Sc4NSe2S in P2/m was studied in r²SCAN, where its interband ε2 at 0.5 eV equals 37, its interband ε2 at 0.75 eV equals 24, its interband ε2 at 1 eV equals 15, its interband ε2 at 1.25 eV equals 13, its interband ε2 at 1.5 eV equals 12 and its interband ε2 at 2 eV equals 6.8.
Within r2SCAN+rVV10, La₃YSb₂ in Immm is found to have an interband ε2 at 3 eV of 9.6 and an interband ε2 at 5 eV of 8.6.
ScAgSb₂ in P4/nmm was studied in r²SCAN, where its interband ε2 at 0.5 eV equals 30, its interband ε2 at 0.75 eV equals 22, its interband ε2 at 1 eV equals 23, its interband ε2 at 1.25 eV equals 25, its interband ε2 at 1.5 eV equals 25 and its interband ε2 at 2 eV equals 19.
Within r²SCAN, La₂ScRh₄Sn₃ in P4̄m2 is found to have an interband ε2 at 3 eV of 13 and an interband ε2 at 5 eV of 7.3.
Within r²SCAN, Sr₃Rh₂ in Cmmm is found to have an interband ε2 at 0.5 eV of 22, an interband ε2 at 0.75 eV of 20, an interband ε2 at 1 eV of 19, an interband ε2 at 1.25 eV of 19, an interband ε2 at 1.5 eV of 17 and an interband ε2 at 2 eV of 16.
Within r²SCAN, BaPt₂P₂ in P4/nmm is found to have an interband ε2 at 3 eV of 7.2 and an interband ε2 at 5 eV of 6.7.
Within r²SCAN, Mg4Al3 in P6/mmm is found to have an interband ε2 at 0.5 eV of 150, an interband ε2 at 0.75 eV of 74, an interband ε2 at 1 eV of 60, an interband ε2 at 1.25 eV of 37, an interband ε2 at 1.5 eV of 24 and an interband ε2 at 2 eV of 13.
Within r²SCAN, Pd2TaAl in P4/mmm is found to have an interband ε2 at 0.5 eV of 53, an interband ε2 at 0.75 eV of 37, an interband ε2 at 1 eV of 22, an interband ε2 at 1.25 eV of 19, an interband ε2 at 1.5 eV of 16 and an interband ε2 at 2 eV of 12.
Hf5Si3 in P63/mcm was studied in r²SCAN, where its interband ε2 at 3 eV equals 15 and its interband ε2 at 5 eV equals 8.8.
Within r²SCAN, Ca₂Cu₇Al₃ in P2/m is found to have an interband ε2 at 3 eV of 8.4 and an interband ε2 at 5 eV of 5.4.
In3Se in Imm2 was studied in r2SCAN+rVV10, where its interband ε2 at 0.5 eV equals 17, its interband ε2 at 0.75 eV equals 29, its interband ε2 at 1 eV equals 27, its interband ε2 at 1.25 eV equals 21, its interband ε2 at 1.5 eV equals 19 and its interband ε2 at 2 eV equals 23.
LaAgZn₂ in Cmcm was studied in r²SCAN, where its interband ε2 at 3 eV equals 9.3 and its interband ε2 at 5 eV equals 5.4.